crystal; space group; case; functional; remark; result
cyclo[C(CH2CH3)CH2CH2CHCHCH] surface species on molybdenum (110); -; -; detailed balance with unit sticking on rev-vdW-DF2; this method missed its lab check on binding energies; "log10 of the desorption rate constant in s⁻¹ (200 °C) -10.5; log10 of the desorption rate constant in s⁻¹ (300 °C) -5.3; log10 of the desorption rate constant in s⁻¹ (400 °C) -1.8"
a free-standing (011) film of 7 cation layers cut from polar orthorhombic (Pca21) HfO2; -; polar axis c, bare; r2SCAN+rVV10; "not checked against measurements; it may have no barrier to the lower form; only metastable"; "mean bond length of O bound to 2 cations (at the polarization's positive face) 2.00 Å; mean Bader charge of O bound to 2 cations (at the polarization's positive face) -1.29 e; mean bond length of O bound to 3 cations (at the polarization's positive face) 2.13 Å; mean Bader charge of O bound to 3 cations (at the polarization's positive face) -1.32 e"
amorphous InGaZnO4 of low density (5.24 g/cm³); -; "Ga atom (bonded to 3 O and 1 H; to 4 O without the defect; 1.85 Å from the defect) at an O vacancy holding two H (charge 0; as two H on metals; the missing O was bonded to 2 Ga and 1 Zn; nearest metals Ga at 1.7 Å, Ga at 1.9 Å, Zn at 3.4 Å, In at 3.9 Å and Ga at 4.1 Å)"; r²SCAN; "such values missed their lab check; a learned potential made the glass"; "quadrupole coupling C_Q of ⁷¹Ga 33.4 MHz; field-gradient asymmetry η 0.30"
otherwise H-covered Si(111); -; reaction AsH3(g) → AsH2* + H* (dissociative adsorption) at two neighbouring top atoms (bare Si and bare Si), 1.15 nm² cell; HSE06-D3(BJ)//r2SCAN+rVV10; not checked against measurements; "adsorption energy before reaction (negative if bound) -0.95 eV; reaction energy (from the separated reactants to the product) -2.89 eV"
beta-silicon nitride; -; defect pair of a H interstitial defect and a N vacancy (H_{i}–V_{N}), charge -3, spin 1/2, on the N site with 3 Si at a mean 1.74 Å, about Cs symmetry, nucleus: H with 1 Si at 1.57 Å, part of the defect, 1.57 Å from the atom with the most spin; PBEsol on HSE06 geometries; -; "isotropic ¹H hyperfine coupling a -9.14 MHz; axial ¹H hyperfine coupling b (A∥ = a + 2b) 3.07 MHz; net spin on the atom (in its Voronoi cell) 0.017 electrons"
NiSi; Pnma; Ni-Si divacancy; PBEsol + transition-state theory with r2SCAN vibrations; the same calculation in r2SCAN missed its lab check on diffusion in compounds; log10 of the defect's own diffusion coefficient in cm²/s at 300 °C (along b) -8.5
elementary step CH3N(C)CH2* + O* → CH3N(C)CH* + OH* on Ru(0001); -; -; rev-vdW-DF2; this method missed its lab check; activation barrier from the separately adsorbed reactants 1.59 eV
α-quartz silica; No. 154; Fe-for-Si substitution (FeSi), total spin moment of 3 μB in the +1 charge state and 4 μB in the 0 charge state; HSE06; such energies were too low in their lab check; "vertical emission energy if radiative (electron capture at charge +1) 6.10 eV; vertical photoionization energy (hole release from charge +1) 1.72 eV"
clean W(110) single-crystal surface; -; ordered monolayer of the phosphonic acid C10H6F17O3P (R-PO(OH)2 → RPO3H* + ½ H2, R = 1H,1H,2H,2H-perfluorodecyl), areal density 2.36 nm⁻², 1-molecule supercell; optB88-vdW on rev-vdW-DF2 geometries; "not checked against measurements; noisy by about 0.05 eV"; work function of the uncoated surface 5.06 eV
step from cyclo[CCH(O)CH2CH2CCHCH2CH2]* and O* (initial state) to cyclo[CCH(O)CH2CH2CCHCH2CH]* and OH* (final state) on the Rh(111) facet; -; -; harmonic transition-state theory on rev-vdW-DF2; "this method missed its lab check on barriers; only an estimate, as no saddle converged"; "log10 of the forward rate constant in s⁻¹ (200 °C, per site at unit coverages) 3.2; log10 of the forward rate constant in s⁻¹ (300 °C, per site at unit coverages) 5.0; log10 of the forward rate constant in s⁻¹ (400 °C, per site at unit coverages) 6.3; log10 of the backward rate constant in s⁻¹ (300 °C, per site at unit coverages) 3.3"
an O vacancy with added N near the interface of amorphous Al2O3 on amorphous InGa3Zn2O8; -; 0.8 Å into the amorphous InGa3Zn2O8 from interface 2; r²SCAN; "one site in one model; a lower structure may be missing; includes a wider rearrangement of the stack; not checked against measurements"; "binding energy (positive if bound) relative to a free N atom (charge +2 before and after) 1.30 eV; binding energy (positive if bound) relative to a free N atom (Fermi level at the VBM of amorphous InGa3Zn2O8) 2.32 eV"
tungsten disilicide (WSi2); No. 139; free-standing [100] nanowire (d = 0.8 nm), modeled as a periodic W4Si8 cell of 12 atoms; r²SCAN; not checked against measurements; "excess energy over the bulk crystal (0 K) 1.161 eV/atom; excess energy per nominal surface area (0 K) 2.77 J/m²"
the reaction Ru(OH)* → RuO* + H* on Ru/Si-terminated CsCl-type RuSi(110); -; -; r2SCAN+rVV10//rev-vdW-DF2; this method puts whole depositions too far uphill; reaction energy (each species adsorbed separately) 0.69 eV
gaseous Si(CH3)3(SiCl(OSiH3)2); -; -; ωB97X-D3(BJ); -; dipole moment 1.61 D
gaseous Si(iPr)Cl3⁻; -; doublet, anion of: trichloro(isopropyl)silane; ωB97X-D3(BJ); -; largest Cl-Si-Cl angle 156 degrees
V_O defect in the interface region of a-Al2O3 on a-InGaZnO4; -; 3-coordinated site (all Al) in amorphous Al2O3, 5.1 Å away from interface 2; r²SCAN; "one site in one model; includes a wider rearrangement of the stack; not converged with the cell's size; a lower structure may be missing; the same calculation in HSE06 missed its lab check"; effective correlation energy U (charge +1) -1.75 eV
gas-phase ion-pair formation e⁻ + AsH2(OEt) → AsH(OEt)⁺ + H⁻ + e⁻; -; -; B2GP-PLYP-D3(BJ)//ωB97X-D3(BJ); not checked against measurements; thermochemical threshold energy at 0 K 10.11 eV
an intermediate of the gas-phase ligand exchange AlH(CH3)2 + BH3 → AlH2(CH3) + BH2CH3; -; singlet, with both the old and the new bonds; ωB97M-V//ωB97X-D3(BJ); not checked against measurements; enthalpy at 298 K relative to the separated reactants -130.7 kJ/mol
otherwise H-covered 4H-SiC(000-1) with bilayer steps; -; reaction Cl* + H* → HCl(g) (recombinative desorption) at two neighbouring atoms of a step's edge (Si-Cl and Si-H), 2.62 nm² cell; rev-vdW-DF2//r2SCAN+rVV10; "r2SCAN+rVV10 missed its lab check on barriers; a spin crossing wasn't calculated; no saddle was found"; activation barrier 4.05 eV
a-In–Ga–Zn–O with cation ratio In:Ga:Zn = 2:1:1; -; "O atom (bonded to 3 In; 3.44 Å from the defect) at an O vacancy (charge 0; the missing O was bonded to 1 In, 1 Ga and 1 Zn; nearest metals Ga at 1.5 Å, In at 1.9 Å, Zn at 2.5 Å, Ga at 3.4 Å and Zn at 3.5 Å)"; r²SCAN; "such values missed their lab check; a learned potential made the glass"; "quadrupole coupling C_Q of ¹⁷O 4.08 MHz; field-gradient asymmetry η 0.50"
gas-phase dissociative electron attachment e⁻ + HfCl3(StBu) → HfCl2(StBu) + Cl⁻; -; -; B2GP-PLYP-D3(BJ)//ωB97X-D3(BJ); not checked against measurements; thermochemical threshold energy at 0 K 1.85 eV
hydroxylated α-Al2O3(0001) surface with 15.3 bridging OH groups per nm²; -; "surface O atom (bonded to H and 2 Al, and to Al of the adsorbate; donating 2 H bonds to O; level with the adsorbate-free surface's top heavy atom; one of 3 alike) beside intact adsorbed AlBr3, at a coverage of 0.73/nm²"; PBEsol ΔSCF on r2SCAN+rVV10 geometries; its lab check passed, but had no case like this; "core-level O 1s binding energy (from the vacuum level of the adsorbate-free surface, calibrated to one measured line) 536.18 eV; core-level O 1s binding-energy shift (relative to the substrate's own line) 1.84 eV"